First-principles data

BaCaGaMg (F-43m, cubic) by r2SCAN meta-GGA -> mean Bader atomic volume of barium 30.8 Å³, mean Bader atomic volume of calcium 18.0 Å³, mean Bader atomic volume of magnesium 34.7 Å³, mean Bader atomic volume of gallium 44.9 Å³
Ag2Ti (P4/nmm, tetragonal) by r2SCAN meta-GGA -> mean Bader atomic volume of titanium 14.1 Å³, mean Bader atomic volume of silver 18.4 Å³
Ba2MnS6Ta (Fm-3m, cubic) by r2SCAN meta-GGA -> mean Bader atomic volume of barium 26.0 Å³, mean Bader atomic volume of manganese 9.8 Å³, mean Bader atomic volume of tantalum 11.7 Å³, mean Bader atomic volume of sulfur 25.9 Å³
Ag6Mg2Zn3 (C2/m, monoclinic) by r2SCAN meta-GGA -> mean Bader atomic volume of magnesium 6.2 Å³, mean Bader atomic volume of silver 21.3 Å³, mean Bader atomic volume of zinc 15.3 Å³
K3VO2S2 (P21/c) by r2SCAN meta-GGA -> mean Bader atomic volume of potassium 21.5 Å³, mean Bader atomic volume of vanadium 8.8 Å³, mean Bader atomic volume of oxygen 19.3 Å³, mean Bader atomic volume of sulfur 39.2 Å³
C15H12ClNO2 (C2) by r2SCAN+rVV10 -> mean Bader atomic volume of carbon 9.7 Å³, mean Bader atomic volume of hydrogen 6.3 Å³, mean Bader atomic volume of oxygen 15.6 Å³, mean Bader atomic volume of nitrogen 14.3 Å³, mean Bader atomic volume of chlorine 31.5 Å³
C10H22O2Sn (P-1, triclinic) by r2SCAN+rVV10 -> mean Bader atomic volume of tin 24.7 Å³, mean Bader atomic volume of hydrogen 7.0 Å³, mean Bader atomic volume of carbon 8.3 Å³, mean Bader atomic volume of oxygen 13.2 Å³
Al2CrS4 (I-4, tetragonal) by r2SCAN meta-GGA -> mean Bader atomic volume of aluminum 5.2 Å³, mean Bader atomic volume of chromium 14.2 Å³, mean Bader atomic volume of sulfur 32.2 Å³
AgCl6TeTl (P312, trigonal) by r2SCAN+rVV10 -> mean Bader atomic volume of thallium 32.4 Å³, mean Bader atomic volume of silver 19.7 Å³, mean Bader atomic volume of tellurium 17.4 Å³, mean Bader atomic volume of chlorine 32.5 Å³
K3Se6UY2 (C2/m, monoclinic) by r2SCAN+rVV10 -> mean Bader atomic volume of potassium 21.3 Å³, mean Bader atomic volume of yttrium 15.5 Å³, mean Bader atomic volume of uranium 22.6 Å³, mean Bader atomic volume of selenium 38.9 Å³
Sc4Se3Sn (I4/mmm, tetragonal) by r2SCAN meta-GGA -> mean Bader atomic volume of scandium 11.9 Å³, mean Bader atomic volume of tin 35.6 Å³, mean Bader atomic volume of selenium 30.3 Å³
CaPd2Pt3 (P6/mmm, hexagonal) by r2SCAN meta-GGA -> mean Bader atomic volume of calcium 13.4 Å³, mean Bader atomic volume of palladium 17.0 Å³, mean Bader atomic volume of platinum 20.2 Å³